[ωB97M-V//ωB97X-D3(BJ)] gas-phase dissociation NiPr2⁻ → NiPr + iPr⁻, parent molecule: diisopropylaminyl radical (remark: not checked against measurements): dissociation energy at 0 K = 4.10 eV
[r²SCAN] interstitial H near the interface of Al2O3 on As-terminated In0.5Ga0.5As(001), interface 2: Al2O3/bottom In0.5Ga0.5As(001) face, termination: As, depth into In0.5Ga0.5As: 1.3 Å, bonded neighbors: 1 As (charge +1), 1 As (charge -1) (remark: one site in one model; not converged with the cell's size; a charge may be bound only by the small cell; the same calculation in HSE06 missed its lab check): effective correlation energy U (charge 0) = -0.17 eV
[GGA-PBEsol] polar orthorhombic (Pca21) Hf0.5Zr0.5O2 with Sr on 6.25% of the cation sites and compensating vacancies on 3.12% of the O sites, (001) film at -2% biaxial strain, one quasi-random Hf15Zr15Sr2O62 cell (remark: not checked against measurements): calculated band gap (counting any defect levels) = 3.6 eV
[r2SCAN-D4//ωB97X-D3(BJ)] the gas-phase dissociative ionization e⁻ + IrFCl2 → IrCl2⁺ + F + 2 e⁻ (remark: not checked against measurements): thermochemical threshold energy at 0 K = 13.18 eV
[PBEsol ΔSCF on r2SCAN+rVV10 geometries] OH-terminated amorphous Al2O3 (7.2 OH nm⁻²), Cl atom (bonded to Zr; one of 3 alike) of intact adsorbed ZrCl4, coverage = 0.90/nm2 (remark: its lab check passed, but had no case like this; one small patch, and a learned potential made the glass; the surface is metastable, as it has a lower form; a bond of the surface opens): core-level Cl 2p3/2 binding energy (from the vacuum level of the adsorbate-free surface, calibrated to one measured line) = 203.10 eV
[transition-state theory on rev-vdW-DF2//r2SCAN+rVV10] bare W(110), reaction Hf(OiPr)4 → C12H27HfO4* + H* (by C-H scission; Hf(OiPr)4 = tetraisopropoxohafnium) at a full inhibitor layer of acetic acid (bound by AcOH → C2H3O2* + ½ H2; 7.4 per nm²), less one molecule per cell,, 1.48 nm² cell, gas at 10 Pa (remark: not checked against measurements; with estimated vibrations): Arrhenius activation energy of the reaction from the adsorbed state (250 °C) = 2.42 eV, log10 of the rate constant of the reaction from the adsorbed state in s⁻¹ (250 °C) = -13.7, log10 of the reverse rate constant in s⁻¹ (250 °C) = 11.0, log10 of the reaction probability per collision (250 °C) = -28.5
[PBEsol on r2SCAN geometries] AlRu in Pm-3m, No. 221, Fe diffusion via vacancies, substitutional on the Ru site, paired with V_Ru (remark: not checked against measurements): solute-vacancy binding energy (positive if they attract) = 0.05 eV
[RPBE//r2SCAN+rVV10] clean Mo(110), reaction IiPr → C9H15N2* + H* (by C-H scission; IiPr = 1,3-diisopropylimidazol-2-ylidene), 1.12 nm² of surface per supercell (remark: not checked against measurements): reaction energy (from the separated reactants to the adsorbed products, with the surface annealed) = -1.26 eV
[ωB97M-V//PBE0-D3(BJ) in PySCF] gas-phase reaction HfEtCl3 → HfHCl3 + C2H4 (remark: not checked against measurements): reaction enthalpy at 298 K = 136.1 kJ/mol
[scalar-relativistic r2SCAN] an isolated pair of neutral F and Tl atoms, lowest electronic state found, the interaction energy over the bare nuclei's repulsion (remark: not checked against measurements): screening function (0.6 Å apart) = 0.0359, screening function (0.7 Å apart) = 0.0244, screening function (0.8 Å apart) = 0.0169
[rev-vdW-DF2] a-SiO2 (4.1 OH/nm²), band of the bend of OH bonded to Si (3 modes per cell) at the reacting site after the step O-H* + HfCl4 → O-HfCl3* + HCl, computational cell 1.5 nm² in area (remark: such values missed their lab check in r2SCAN+rVV10; one small patch, and a learned potential made the glass; the product may have lower forms): harmonic wavenumber (intensity-weighted mean) = 866 cm-1
[GGA-PBEsol] 8-formula-unit SrTiO3 perovskite supercell with 1 Cd substituted for Sr, C2 crystal, free of mechanical stress (remark: not checked against measurements): lowest zone-center optical phonon (40-atom cell, no LO-TO splitting) = 55 cm-1, highest zone-center optical phonon (40-atom cell, no LO-TO splitting) = 806 cm-1
[HSE] Ge, S_Ge defect, net spin moment: 0 μB for charge +2, 1 μB for charge +1 (remark: such values missed their lab check): relaxation energy (charge +2, from the geometry of charge +1) = 0.03 eV, Huang Rhys factor (charge +2, from the geometry of charge +1) = 1.3, effective phonon energy (charge +2, along the +2/+1 configuration coordinate) = 20 meV, relaxation energy (charge +1, from the geometry of charge +2) = 0.02 eV, Huang Rhys factor (charge +1, from the geometry of charge +2) = 1.2, effective phonon energy (charge +1, along the +2/+1 configuration coordinate) = 20 meV
[r²SCAN] Σ = 17 [1-10](223) symmetrical tilt boundary in diamond cubic carbon (remark: not checked against measurements; a lower structure may exist): grain boundary energy = 2.607 J/m², excess volume per area = 0.26 Å
[RPBE//rev-vdW-DF2] the reaction Al(N(CH3)2)2* → Al(N(CH3)2)* + N(CH3)2* on Al-terminated γ-TiAl(110) (remark: this method puts whole depositions too far uphill): reaction energy (each species adsorbed separately) = 0.68 eV
[HSE06 ΔSCF on r2SCAN+rVV10 geometries] NH2/NH-terminated a-Si3N4 (4.3 NH2 nm⁻², 4.3 NH nm⁻²), N atom (bonded to 2 C and Mo; 3.1 Å above the adsorbate-free surface's top heavy atom; one of 2 alike) of intact adsorbed Mo(NMe2)4, coverage = 0.86/nm2 (remark: its lab check passed, but had no case like this; one small patch, and a learned potential made the glass; the surface is metastable, as it has a lower form; partly dissociated, with a bond stretched by over 18%; a bond of the surface opens): core-level N 1s binding energy (from the vacuum level of the adsorbate-free surface, calibrated to one measured line) = 403.00 eV, core-level N 1s binding-energy shift (relative to the substrate's own line) = 1.92 eV
[a mean-field microkinetic model on optB88-vdW//rev-vdW-DF2 (worse than guessing on published processes)] two-step thermal ALD of Ru on Ru(10-15), with a Ru(C5H4Et)2 dose followed by a H2 dose, doses: 10 Pa for 2 s then 100 Pa for 10 s, with 5 s purges (remark: this model missed its lab check; every site acts as a step edge in the model; the precursor already loosens a ligand as it lands; the model has no sink for the precursor's carbon, so any that stays limits growth; self-limited growth, with solid C favoured): net Ru growth per cycle (400 °C) = 0.19 atoms/nm²
[PBE0-D3(BJ)//ωB97X-D3(BJ)] gas-phase ion-pair dissociation e⁻ + RuOCl4 → RuCl4⁺ + O⁻ + e⁻ (remark: not checked against measurements): thermochemical threshold energy at 0 K = 11.21 eV
[HSE] TeZn, H_i migration, path: the lowest for long-range travel, charge +1 (remark: a rival form or path lies close; not checked against measurements): lowest principal value of the saddle's elastic dipole less the ground state's orientation average (positive if it expands the crystal) = -5.2 eV, middle principal value of the saddle's elastic dipole less the ground state's orientation average (positive if it expands the crystal) = -1.0 eV, highest principal value of the saddle's elastic dipole less the ground state's orientation average (positive if it expands the crystal) = -1.0 eV
[r²SCAN] amorphous In-Ga-Zn-O (In:Ga:Zn = 1:3:2), O atom (bonded to 1 In and 2 Ga at 1.82 to 2.09 Å), defect-free, melt-quenched sample 5 (remark: such values missed their lab check; a learned potential made the glass): quadrupole coupling C_Q of ¹⁷O = 6.07 MHz, field-gradient asymmetry η = 0.36
[ωB97M-V//ωB97X-D3(BJ)] Ni⁻ + NH3 channel in DEA to Ni(NH3) in the gas phase (remark: not checked against measurements; a ground state's spin is unsure; spin-contaminated): thermochemical threshold energy at 0 K = -0.35 eV
[ωB97X-D3(BJ)] intermediate in the gas-phase ligand-exchange reaction RhCl(CO)2 + Al(CH3)3 → Rh(CH3)(CO)2 + Al(CH3)2Cl, on the singlet surface, new bonds made with the old ones still present: Rh-Cl distance (bond that the reaction breaks) = 2.40 Å, Rh-Cl Mayer bond order (bond that the reaction breaks) = 0.52, Al-C distance (bond that the reaction breaks) = 2.20 Å, Al-C Mayer bond order (bond that the reaction breaks) = 0.48, Rh-C distance (bond that the reaction forms) = 2.19 Å, Rh-C Mayer bond order (bond that the reaction forms) = 0.58
[r²SCAN] AlHf in Cmcm, No. 63, complex of one Hf atom on an Al site and one Al vacancy (remark: this method missed its lab check on diffusion in compounds; a lower path may exist; uses lower magnetic states in which it wasn't relaxed): migration barrier (along b) = 2.44 eV, activation energy of diffusion, formation plus migration (along b, stoichiometric crystal at 300 °C) = 5.81 eV
[PBE0-D3(BJ)//ωB97X-D3(BJ)] gas-phase dissociation MoCl(PMe3)2 → MoCl(PMe3) + PMe3 (remark: not checked against measurements): bond dissociation energy at 0 K = 1.00 eV